First-principles data

When ZnNiO2 in R-3m is calculated with r2SCAN+U (remark: without LO-TO splitting), the highest zone-center phonon frequency is 538 cm-1.
When CuGaHg₂Te₄ in I4̄2m is calculated with r2SCAN + spin-orbit coupling (remark: The undoped crystal's own electrons and holes change the coefficient by 10 μV/K or more up to 10¹⁹ per cm³ at 300 K, up to 10¹⁹ at 600 K and up to 10²⁰ at 900 K, and the second set's often at heavier doping and lower temperature too. Those values, of which some even have their sign reversed, hang on the gap, and on giving electrons and holes the same relaxation time. r2SCAN usually makes a gap too narrow), the undoped carriers of each sign (300 K) is 4.9e+17 per cm³, the undoped carriers of each sign (600 K) is 2.4e+18 per cm³ and the undoped carriers of each sign (900 K) is 6.3e+18 per cm³.